{"formula": "Al2Y", "sg": "Fd-3m", "case": "stoichiometric crystal", "xc": "r²SCAN + transition-state theory with r²SCAN vibrations", "remark": "this method missed its lab check on diffusion in compounds; a lower path may exist", "Arrhenius activation energy of the Y net-transport diffusion coefficient (not the tracer one) at 300 °C [eV]": 2.34, "log₁₀ of the Y diffusivity for net mass transport (not the tracer diffusivity) in cm²/s at 100 °C": -34.1, "log₁₀ of the Y diffusivity for net mass transport (not the tracer diffusivity) in cm²/s at 300 °C": -23.1, "log₁₀ of the Y diffusivity for net mass transport (not the tracer diffusivity) in cm²/s at 400 °C": -20.1, "D0 of Y for net transport (not tracer diffusion) [cm²/s]": 0.003, "diffusion activation volume of Y, net mass transport rather than tracer [atomic volumes]": 1.48}
{"formula": "P at the (10-11)[1-210] symmetric tilt grain boundary in hcp Ru", "case": "substituting for Ru, 1.52 solute atoms per nm²", "xc": "PBEsol + Landauer transport", "remark": "the same calculation in r2SCAN missed its lab check on pure metals' clean boundaries; may not be converged", "excess specific resistance relative to the clean boundary [fΩ m²]": 0.178, "specific resistance [fΩ m²]": 0.462, "⟨R⟩, average electron reflection probability [%]": 42.8, "Landauer conductance divided by cross-sectional area [×10¹⁵ S/m²]": 0.9257}
{"formula": "solid Al2(C7H10F6NO2)2(Me)4 (C7H10F6NO2 has SMILES COCCNCC([O-])(C(F)(F)F)C(F)(F)F)", "case": "molecular solid, space group: P21/c, formula units per primitive cell: 2, packing: hypothetical, from the In analog", "xc": "rev-vdW-DF2", "density [g/cm3]": 1.584, "lattice parameter along the unique axis [Å]": 11.420, "lowest zone-centre optical phonon wavenumber [1/cm]": 8}
{"formula": "wurtzite zinc monoxide", "sg": "P63mc", "case": "Zr dopant on a Zn site (ZrZn), net charge +2 per defect, number density 1 x 10^20/cm^3, scattering by free charge carriers excluded", "xc": "HSE06 (partly with r²SCAN force constants) + T-matrix and Boltzmann transport", "remark": "the same calculation in r2SCAN missed its lab check on dopants that give free carriers; the defect's scattering is probably a little low; the change in the bonds probably reaches beyond the atoms calculated", "⟨τph-def⁻¹⟩ at 1.5 THz (IFC perturbation only) [ns⁻¹]": 30, "⟨τph-def⁻¹⟩ at 2 THz (IFC perturbation only) [ns⁻¹]": 66, "⟨τph-def⁻¹⟩ at 3 THz (IFC perturbation only) [ns⁻¹]": 40, "⟨τph-def⁻¹⟩ at 4 THz (IFC perturbation only) [ns⁻¹]": 39}
{"formula": "hydroxylated monoclinic HfO2(-111), with 2.3 terminal OH and 2.3 bridging OH per nm²", "case": "surface Hf atom (bonded to 6 O, and to N of the adsorbate; 1.8 Å below the adsorbate-free surface's top heavy atom; one of 2 alike) beside the adsorbed product of the step O-H* + HfCp(NMe2)3 → O-Hf(NMe2)3* + CpH, coverage 0.76 per nm²", "xc": "r²SCAN+rVV10", "remark": "the product may have lower forms", "shortest Hf–O bond length [Å]": 2.09, "longest Hf-O bond distance [Å]": 2.28, "Hf–N bond length to the adsorbate [Å]": 2.35}
{"formula": "Re at the coincidence interface of Mo(110) with N-terminated WC-type TaN(0001)", "case": "substituting on the most compressed Mo site, one solute atom per 1.05 nm², matched at 15:14 surface cells, rotated by 0.4°, TaN strained by 1.4% and -0.7%", "xc": "r²SCAN", "remark": "not checked against measurements; an idealized interface, with no sites tried inside the TaN", "E_seg relative to a substitutional site in bulk Mo (negative if bound) [eV]": 0.59}
{"formula": "(2×1) Si(001) with H termination everywhere else", "case": "band of the twist of SiH2 bonded to two Si (one mode per cell) at the reacting site before the step Cl* + H* → HCl(g) (with both atoms from the first of two neighbouring top atoms that aren't dimerised (SiH-Cl and SiH-H); each site atom also has an outer H), lateral cell size 2.4 nm²", "xc": "rev-vdW-DF2", "remark": "not checked against measurements", "integrated IR absorption intensity per cell, polarised along the surface normal [km/mol]": 0.0}
{"formula": "the gas-phase reaction ReO3Me → ReO3 + Me", "xc": "a collision-limit estimate on PBE0-D3(BJ)", "remark": "not checked against measurements", "log10 of the upper limit to the high-pressure-limit rate constant (s⁻¹) at 200 °C": -18.4, "log10 of the upper limit to the high-pressure-limit rate constant (s⁻¹) at 300 °C": -11.9, "log10 of the upper limit to the high-pressure-limit rate constant (s⁻¹) at 400 °C": -7.4}
{"formula": "surface reaction CH3CCH3_ads → CH3CCH2_ads + H_ads on single-crystal W(110)", "xc": "rev-vdW-DF2", "remark": "not checked against measurements", "surface reaction energy ΔE, each adsorbate in its own cell [eV]": -1.18}
{"formula": "aqueous cleavage of the Si-Si bond of Si(OSiH3)3-SiH3 (a cluster model of silicon under its native oxide) by F⁻", "case": "3 extra explicit H2O, [etchant] = 1 M, associative pathway", "xc": "r²SCAN-D4/SMD//B3LYP-D4", "remark": "this method missed its lab check", "relative Gibbs energy of the pre-reactive complex (25 °C, separated reactants as zero) [kJ mol⁻¹]": 42.4, "Gibbs energy change from the separated reactants to the first intermediate (adduct) at 25 °C [kJ mol⁻¹]": 27.3, "Gibbs free energy ΔG at 25 °C of the second transition state, in which the Si–Si bond breaks, referenced to infinitely separated reactants [kJ mol⁻¹]": 68.0, "free energy of intermediate 2, with the bond cleaved and a new group on the centre, relative to the isolated reactants at 25 °C [kJ mol⁻¹]": 45.3, "ΔG(TS3, H transfer) vs. separated reactants at 25 °C [kJ mol⁻¹]": 52.9, "G(product complex) − G(separated reactants) at 25 °C [kJ mol⁻¹]": -80.9}
{"formula": "β-trisilicon tetranitride", "case": "Rh interstitial (Rh_i), spin-polarized, total moment 1 μB at charge state -2 and 0 μB at charge state -3", "xc": "HSE", "remark": "one charge is never the lowest (negative U); the same atoms are lower as another defect", "mass-weighted lattice relaxation ΔQ between the -2 and -3 charge states [amu^½ Å]": 1.65, "maximum ionic displacement between the -2 and -3 charge states [Å]": 0.22}
{"formula": "reaction Al(C2H5)2(Cp)* → Al(C2H5)(Cp)* + C2H5* on Al/Ni-terminated NiAl(110)", "xc": "harmonic transition-state theory on rev-vdW-DF2", "remark": "this method missed its lab check on barriers", "200 °C forward rate constant, log10(k/s⁻¹)": 9.1, "300 °C forward rate constant, log10(k/s⁻¹)": 9.8, "400 °C forward rate constant, log10(k/s⁻¹)": 10.3, "log10 of the reverse rate coefficient in s⁻¹ per surface site at 300 °C, for unit coverages of the reacting species": 9.3, "log10 of the reactive sticking coefficient at 300 °C": 0.0}